C₇H₇ClCuNO (P2₁/c, No. 14)
functional: HSE
calculated minimum direct energy gap: 2.56 eV
calculated E_gap with SO coupling: 2.42 eV

(CH₃NH₃)₂AgInBr₆ (P-3, No. 147)
functional: HSE
calculated minimum direct energy gap: 3.42 eV
calculated E_gap with SO coupling: 3.36 eV